Compound, Symmetry, System, Method, VBM depth below vacuum [eV]
Sc2GeTe4, C2/m, "(40-1) surface plane, terminated by half a plane of Ge over Te, from the bulk band edges", HSE06, 4.97
SrCaMgSbP, Cmc21, "(100) surface plane, terminated by SrCaMgSbP over SrCaMgSbP, from the bulk band edges", r2SCAN+rVV10, 3.84
Ag2InSbS4, Pmn21, "(100) surface, ending in Ag over S, from the bulk band edges", r2SCAN+rVV10, 6.71
CaReO4Cl·2H2O, Cmcm, "(130) surface plane, terminated by O (out of ReO4) over ClH2, ReO3 (out of ReO4) and Ca, from the bulk band edges", r²SCAN, 8.01
Sr3Se2S, P-3m1, "(10-10) surface plane, terminated by Se (out of SrSe) over Sr (out of SrSe) and SrS, from the bulk band edges", r2SCAN+rVV10, 6.66
WMo3S8, P-6m2, "(0001) surface plane, terminated by S over Mo, S, S, Mo, S, S and Mo, from the bulk band edges", r2SCAN+rVV10, 5.43
4H-SrMnO3, P63/mmc, "(10-11) surface, ending in SrO2 (out of SrO3) over Sr, from the bulk band edges", r2SCAN+U, 4.96
Ca3Ir(CN)3, P63/m, "(11-20) surface plane, terminated by N (out of CN) over Ca (out of CaC), N, C (out of CaC), Ca, C (out of CN) and CaN, from the bulk band edges", r²SCAN, 3.37